{"formula": "ZnCuLi4Si2", "sg": "P-6m2, hexagonal", "xc": "r2SCAN, for the best-conducting or the mean polarisation", "remark": "above a zero of ε1 at 1.88 eV that is too damped to count", "energy of the lowest plasmon for the best-conducting or the mean polarisation [eV]": 13.96}
{"formula": "TaC", "sg": "P63/mmc", "xc": "r2SCAN+rVV10, for the best-conducting or the mean polarisation", "remark": "above a zero of ε1 at 1.24 eV that is too damped to count", "energy of the lowest plasmon for the best-conducting or the mean polarisation [eV]": 23.74}
{"formula": "rutile NbO2", "xc": "r2SCAN, for the best-conducting or the mean polarisation", "energy of the lowest plasmon for the best-conducting or the mean polarisation [eV]": 2.95}
{"formula": "La2ZnO2", "sg": "I4/mmm", "xc": "r2SCAN, for the best-conducting or the mean polarisation", "remark": "above a zero of ε1 at 1.94 eV that is too damped to count", "energy of the lowest plasmon for the best-conducting or the mean polarisation [eV]": 2.65}
{"formula": "Hf5Lu2N8", "sg": "I4/mmm, tetragonal", "xc": "r2SCAN, for the best-conducting or the mean polarisation", "energy of the lowest plasmon for the best-conducting or the mean polarisation [eV]": 1.79}
{"formula": "BiGa", "sg": "Pbcm, orthorhombic", "xc": "r2SCAN+rVV10, for the best-conducting or the mean polarisation", "energy of the lowest plasmon for the best-conducting or the mean polarisation [eV]": 13.73}
{"formula": "SrTa4O8", "sg": "Pmm2", "xc": "r2SCAN, for the best-conducting or the mean polarisation", "remark": "above a zero of ε1 at 1.05 eV that is too damped to count", "energy of the lowest plasmon for the best-conducting or the mean polarisation [eV]": 15.09}
{"formula": "RhHoGe2", "sg": "Immm, orthorhombic", "xc": "r2SCAN, for the best-conducting or the mean polarisation", "remark": "above a zero of ε1 at 1.35 eV that is too damped to count", "energy of the lowest plasmon for the best-conducting or the mean polarisation [eV]": 17.22}
{"formula": "La2AlI2", "sg": "P-3m1", "xc": "r2SCAN, for the best-conducting or the mean polarisation", "remark": "above a zero of ε1 at 0.44 eV that is too damped to count", "energy of the lowest plasmon for the best-conducting or the mean polarisation [eV]": 8.58}
{"formula": "In3O2", "sg": "P-3m1, trigonal", "case": "wavelength: 633, thickness: 10", "xc": "PBEsol, for the best-conducting or the mean polarisation", "energy of the lowest plasmon for the best-conducting or the mean polarisation [eV]": 4.71}
{"formula": "KSr3Ta4O12", "sg": "Im-3", "xc": "r2SCAN, for the best-conducting or the mean polarisation", "energy of the lowest plasmon for the best-conducting or the mean polarisation [eV]": 2.20}
{"formula": "LaSr2O3", "sg": "Immm, orthorhombic", "xc": "r2SCAN+rVV10, for the best-conducting or the mean polarisation", "energy of the lowest plasmon for the best-conducting or the mean polarisation [eV]": 2.06}
{"formula": "Mo3O6F2", "sg": "P2/m, monoclinic", "case": "wavelength: 555, thickness: 200", "xc": "r2SCAN, for the best-conducting or the mean polarisation", "energy of the lowest plasmon for the best-conducting or the mean polarisation [eV]": 2.13}
{"formula": "Hf6Sr2BaN9", "sg": "P-31m, trigonal", "xc": "r2SCAN, for the best-conducting or the mean polarisation", "energy of the lowest plasmon for the best-conducting or the mean polarisation [eV]": 1.84}
{"formula": "AlCu2O2", "sg": "P-3m1, trigonal", "xc": "r2SCAN, for the best-conducting or the mean polarisation", "remark": "above a zero of ε1 at 0.40 eV that is too damped to count", "energy of the lowest plasmon for the best-conducting or the mean polarisation [eV]": 20.40}
{"formula": "Na4PtIn", "sg": "P63/mmc", "xc": "r2SCAN, for the best-conducting or the mean polarisation", "energy of the lowest plasmon for the best-conducting or the mean polarisation [eV]": 6.66}
{"formula": "Zr2CI2", "sg": "P-3m1, trigonal", "xc": "r2SCAN, for the best-conducting or the mean polarisation", "remark": "above a zero of ε1 at 0.70 eV that is too damped to count", "energy of the lowest plasmon for the best-conducting or the mean polarisation [eV]": 18.64}
{"formula": "CrB-type NbB", "xc": "r2SCAN, for the best-conducting or the mean polarisation", "remark": "above a zero of ε1 at 2.38 eV that is too damped to count", "energy of the lowest plasmon for the best-conducting or the mean polarisation [eV]": 21.96}
{"formula": "Li3Mg3Pd3Si2P", "sg": "Imm2", "xc": "r2SCAN, for the best-conducting or the mean polarisation", "remark": "above a zero of ε1 at 1.71 eV that is too damped to count", "energy of the lowest plasmon for the best-conducting or the mean polarisation [eV]": 16.08}
{"formula": "antiperovskite ZnNi3N", "xc": "r2SCAN, for the best-conducting or the mean polarisation", "remark": "above a zero of ε1 at 1.28 eV that is too damped to count", "energy of the lowest plasmon for the best-conducting or the mean polarisation [eV]": 13.62}
{"formula": "Sc4Y2SiS5", "sg": "Cmmm, orthorhombic", "xc": "r2SCAN, for the best-conducting or the mean polarisation", "remark": "above a zero of ε1 at 1.86 eV that is too damped to count", "energy of the lowest plasmon for the best-conducting or the mean polarisation [eV]": 11.80}
{"formula": "Rb5Ge2H4", "sg": "P-1, triclinic", "xc": "r2SCAN, for the best-conducting or the mean polarisation", "energy of the lowest plasmon for the best-conducting or the mean polarisation [eV]": 1.82}
{"formula": "palladosilicide (Pd2Si)", "case": "wavelength: 633, thickness: 10", "xc": "r2SCAN, for the best-conducting or the mean polarisation", "remark": "above a zero of ε1 at 1.08 eV that is too damped to count", "energy of the lowest plasmon for the best-conducting or the mean polarisation [eV]": 16.36}
{"formula": "LiTi6N8", "sg": "Fm-3m", "xc": "r2SCAN, for the best-conducting or the mean polarisation", "energy of the lowest plasmon for the best-conducting or the mean polarisation [eV]": 1.28}